* monoclinic HfO2 (P21/c), interstitial Mo, net spin 1 μB at charge +3 and 2 μB at charge +2, in a metastable form at charge +2: r2SCAN + one-dimensional multiphonon theory with HSE06 coupling (remark: a lower electronic state was found; the host also self-traps holes; the repulsion is overstated; such values missed their lab check badly, and real capture can be far faster) hole-capture cross section of the +2 charge state at room temperature, direct multiphonon process 1.3e-24 cm²
* atomic O adsorbed on α-cristobalite SiO2(101) with 4.9 single silanols per nm², coverage of 0.61 nm⁻²: r2SCAN+rVV10 (remark: this method missed its lab check; at best metastable, as a reacted form is lower in r2SCAN+rVV10; a bond of the surface opens) energy of adsorption, negative when adsorption is favorable -1.16 eV, adsorption energy with respect to 1/2 O2(g) 1.67 eV
* gaseous IrCp(N2)⁻, doublet, anion of: (cyclopentadienyl)(dinitrogen)iridium: ωB97X-D3(BJ) minimum center–ligand bond length r(Ir–C) 2.242 Å, longest Ir–C distance from the central atom to a ligand 2.302 Å, iridium–nitrogen distance (centre to ligand) 1.850 Å, angle at Ir between the Cp ring center and N 155 deg
* single gas-phase pair of neutral B and Y atoms, lowest-lying state found, measured from the free-atom dissociation limit: scalar-relativistic CCSD(T) (remark: not checked against measurements) two-body interaction energy at 0.125 Å separation 9166.9 eV, two-body interaction energy at 0.15 Å separation 6615.7 eV, two-body interaction energy at 0.2 Å separation 3839.1 eV, two-body interaction energy at 0.25 Å separation 2487.9 eV, two-body interaction energy at 0.3 Å separation 1706.1 eV, two-body interaction energy at 0.35 Å separation 1185.4 eV
* reaction BaF⁻(g) → Ba(g) + F⁻(g): ωB97M-V//ωB97X-D3(BJ) (remark: not checked against measurements) ΔE_diss(0 K) 3.32 eV
* one Zn atom on free-standing monolayer 1H-WS2 with two neighbouring empty S columns: RPBE on r2SCAN+rVV10 geometries (remark: not checked against measurements) permeation barrier across the sheet, referenced to the landing site 2.28 eV
* SiO2 film on (11-20)-oriented 4H-SiC, model's 73 C atoms bonded to four Si in the 4H-SiC in a stack: PBEsol on HSE06 geometries (remark: atoms' shifts narrowly missed their lab check; one small model of the interface) mean initial-state C 1s binding-energy shift (relative to the mean line inside the 4H-SiC) -0.02 eV, lowest initial-state C 1s binding-energy shift (relative to the mean line inside the 4H-SiC) -0.41 eV, highest initial-state C 1s binding-energy shift (relative to the mean line inside the 4H-SiC) 0.47 eV
* Hf2Si (I4/mcm), C on Si's site: DFT-PBEsol (remark: not checked against measurements) formation energy relative to the most stable C site in the extreme Hf-rich limit, where a native defect has zero formation energy 0.00 eV, formation energy relative to the most stable C site in the extreme Si-rich limit, where a native defect has zero formation energy 2.11 eV, ΔE_f relative to the most stable C site (midpoint chemical potentials) 0.09 eV
* a-Si3N4 with 4.3 NH2/nm² and 4.3 NH/nm², O atom (in O2; bonded to O, and to Si of the surface) of reacted O2 (split into O (on N) and O (on Si)), surface coverage 0.86 nm⁻²: PBEsol ΔSCF on r2SCAN+rVV10 geometries (remark: its lab check passed, but had no case like this; one small patch, and a learned potential made the glass; the surface is metastable, as it has a lower form; other products may be lower; less sure, as electrons probably drifted into a level that the hole pulls down) O 1s core-level binding energy (CLBE, from the surface's pre-adsorption vacuum level, aligned to one measured peak) 534.53 eV
* a-Al2O3 slab with 7.2 surface OH per nm², reaction [C2H3O2]* + WF6 → F* + [C2H3O2]WF5* at a full inhibitor layer of acetic acid (bound by AcOH + OH* → C2H3O2* + H2O; 5.4 per nm²), slab cell with a surface area of 1.11 nm²: optB88-vdW//r2SCAN+rVV10 (remark: not checked against measurements; one patch of a glass that a learned potential made; other bonds change too; the reference layer relaxed to a lower form; the slab has a lower form) reaction energy to the adsorbed products, relative to the separated reactants 0.14 eV
* PH3 on 1 ML CH3-capped Si(111) (one CH3 atop each top Si), molecular adsorption, coverage 0.87 nm⁻²: r2SCAN+rVV10 adsorption-induced deformation energy of the surface 0.00 eV, adsorbate strain energy (distortion/interaction analysis) 0.00 eV, E_int between the deformed adsorbate and surface -0.14 eV, nonlocal dispersion contribution to the adsorption energy -0.09 eV, zero-point vibrational energy difference upon adsorption 0.02 eV, maximum harmonic frequency of the adsorbate 2402 cm^-1
* hexagonal elemental ruthenium (P63/mmc), Al_Ru-H_i pair, periodic simulation cell of 96 sites: DFT-r2SCAN (remark: not checked against measurements) E_b of the most stable configuration found (E_b > 0 for attraction) 0.063 eV
* the gas-phase dissociative electron attachment e⁻ + TaFCl3 → TaCl3 + F⁻: r2SCAN-D4//ωB97X-D3(BJ) (remark: not checked against measurements; a ground state's spin is unsure) 0 K thermochemical threshold energy 2.68 eV
* monoclinic indium gallium zinc oxide (P2/m), silicon–vacancy complex (SiGa–VIn), Ga and Zn ordered in rows, charge -1, spin 1/2, on the In site with 6 O at a mean 2.19 Å, about C1 symmetry, nucleus: In with 6 O at 2.13 to 2.23 Å, 5.1 Å from the atom with the most spin: r2SCAN on HSE06 geometries (remark: the isotropic part lacks core polarization) ¹¹⁵In isotropic hyperfine constant -9.22 MHz, anisotropic ¹¹⁵In hyperfine interaction constant b (A∥ = a + 2b) 0.24 MHz
* gaseous GeH2(PH3): PBE0-D3(BJ) dipole moment 3.38 D, highest occupied molecular orbital (HOMO) energy -6.22 eV, calculated E_gap (HOMO-LUMO) 5.35 eV, zero-point vibrational energy (ZPVE) 105.9 kJ mol⁻¹, S°(298 K) 299 J/(mol K), ω of the strongest IR band (harmonic) 1886 cm^-1
* Si-O bond-breaking step in the wet etch of Si(CH3)(OH)2-OSiH3 (low-k organosilicate glass cluster model) by aqueous HF with HCl, 3 additional explicit water molecules, 1 M preassociated etchant, associative pathway: ωB97M-V/SMD//B3LYP-D4 (remark: this method missed its lab check) electronic energy of the post-reactive complex measured from the reactants at infinite separation -66.7 kJ mol⁻¹
* reaction Ru(C6H6)(chd)(g) + AlCl3(g) + 1/2 H2(g) → RuAl(s) + 2 C6H6(g) + 3 HCl(g), chd: 1,3-cyclohexadiene: rev-vdW-DF2 (remark: this method missed its lab check, putting depositions too far uphill) electronic energy of reaction 0.71 eV, reaction free energy at 200 °C with each gas at 1 bar -1.13 eV, reaction free energy at 300 °C with each gas at 1 bar -1.46 eV, reaction free energy at 400 °C with each gas at 1 bar -1.80 eV
* bare W(110), reaction Hf(OiPr)4 → Hf(OiPr)3* + OiPr* (Hf(OiPr)4 = tetraisopropoxohafnium) at a full inhibitor layer of acetylacetone (enol) (bound by Hacac → C5H7O2* + ½ H2; 2.7 per nm²), 1.48 nm² cell, gas at 10 Pa: transition-state theory on r2SCAN+rVV10 (remark: not checked against measurements; an unconfirmed saddle; the product can fall back, so it assumes a further step that takes 1 s; with estimated vibrations) log10 of the net rate per site in s⁻¹ at 150 °C, ignoring competing reactions -31.1, log10 of the net rate per site in s⁻¹ at 250 °C, ignoring competing reactions -28.8, log10 of the net rate per site in s⁻¹ at 350 °C, ignoring competing reactions -27.2
* CCCCC* → CCCC* + C* on the Ni-terminated δ-Ni2Si(100) surface (b < a < c): optB88-vdW//rev-vdW-DF2 (remark: the same calculation in rev-vdW-DF2 missed its lab check) E_TS − E_IS, with the adsorbed reactant as initial state 1.56 eV
* atomic F adsorbed on chlorinated rutile TiO2(110), with 2.6 terminal Cl and 2.6 bridging Cl per nm², coverage 0.87 per nm²: r2SCAN+rVV10 (remark: a bond of the surface opens) total Bader charge summed over the adsorbate atoms, net of nuclear charge -0.71 e, change in vacuum level on adsorption 0.00 eV, modulus of the adsorbate's Hirshfeld-projected spin magnetic moment 0.00 μB
* gaseous Mn(allyl)2⁻, quintet, anion of: bis(allyl)manganese: r2SCAN-D4//ωB97X-D3(BJ) (remark: the triplet is spin-contaminated, so the true gap may differ much; a ground state's spin is unsure) electronic energy of the triplet state with respect to the quintet state -0.24 eV
* amorphous gallium zinc oxide (Ga:Zn = 1:1 in atomic ratio) with interstitial hydrogen, charge state q = +1, hydroxyl with r(O–Ga) = 1.90 Å, r(O–Zn) = 2.14, 2.33 Å and r(H···O) = 1.73 Å to the next O: DFT-r2SCAN (remark: a learned potential made the glass; this method's wavenumbers just missed their lab check) O-H stretching vibration wavenumber without anharmonic correction 3219 cm^-1, R_O-H 0.989 Å, net charge on H by Bader partitioning 0.61 e
* amorphous mixed oxide of indium, gallium and zinc in the atomic proportions 4:2:3, Zn atom (bonded to 4 O; 3.21 Å from the defect) at an O vacancy holding two H (charge 0; as two H on metals; the missing O was bonded to 4 In; nearest metals In at 2.1 Å, In at 2.2 Å, In at 2.6 Å, In at 2.6 Å and In at 3.3 Å): LAK on r2SCAN geometries (remark: such values missed their lab check; a learned potential made the glass) ⁶⁷Zn C_Q -23.2 MHz
* the gas-phase ligand exchange SiHCl3 + Zn(C2H5)2 → SiCl3CH2CH3 + ZnH(C2H5): ωB97X-D3(BJ) length of the new silicon–carbon bond in the first reaction product 1.84 Å, BO_Mayer(Si–C) of the new bond in product 1 1.13, Hirshfeld atomic charge of silicon in product 1 0.36 e, distance between the newly bonded Zn and H atoms in the second product 1.54 Å, Mayer bond order between the newly bonded Zn and H atoms in the second product 0.94, Zn Hirshfeld charge (product 2) 0.41 e